Simulation summary

We ran r2SCAN on Y3Mg3IrPt2 (P-62m) and found that its volume-normalised absorption cross-section of a small spherical particle in water over 400–700 nm is 20 μm²/μm³ and its volume-normalised absorption cross-section of a small spherical particle in water over 700–1350 nm is 5.6 μm²/μm³.
We ran r2SCAN on YMn₃Pd₁₂ (P4/mmm, No. 123) and found that its volume per atom is 15.4 Å^3/atom.
When LuUCu₄Si₄ (P4/mmm, No. 123) is calculated with r2SCAN, the Lu 5d orbital occupancy per atom is 2.4, the mean energy of the filled lutetium 5d states measured from the Fermi level is -3.39 eV, the Lu 4f orbital occupancy per atom is 14, the mean energy of the filled lutetium 4f states measured from the Fermi level is -5.20 eV, the U 6d orbital occupancy per atom is 3.0 and the mean energy of the filled uranium 6d states measured from the Fermi level is -3.42 eV.
We ran r2SCAN on Mg3Cu4Ga2 (C2/m) and found that its density of states at the Fermi level is 0.24 per eV per atom.
When MgHf₂Co₃ (P4/mmm, No. 123) is calculated with r2SCAN, the Hf 5d orbital occupancy per atom is 3.3, the mean energy of the filled hafnium 5d states measured from the Fermi level is -2.53 eV, the Co 3d orbital occupancy per atom is 7.9 and the mean energy of the filled cobalt 3d states measured from the Fermi level is -2.18 eV.
When HfTeS₄ (P2/m, No. 10) is calculated with r2SCAN+rVV10, the incompressibility is 35 GPa.
When SrAu₁₀Zn₂ (Fmmm, No. 69) is calculated with r2SCAN, the volume-normalised absorption cross-section of a small spherical particle in water over 400–700 nm is 26 μm²/μm³ and the volume-normalised absorption cross-section of a small spherical particle in water over 700–1350 nm is 2.9 μm²/μm³.
When cadmium tin arsenide (CdSnAs₂) (P4̄m2, No. 115) is calculated with r2SCAN+rVV10, the ΔEf is -0.16 eV atom⁻¹. Experimentally, CdSnAs2 (I-42d) has a formation enthalpy of -60.7 kJ/mol, or -0.157 eV/atom.